formula	space group	method	remark	result
InGaNSb	R3m, rhombohedral	MACE-MPA-0 (machine-learned potential)	-	cell volume per atom 22 Å3/atom
NaLaHf2O6	Imm2, orthorhombic	DFT (r2SCAN)	doubtful	E_f -3.6 eV per atom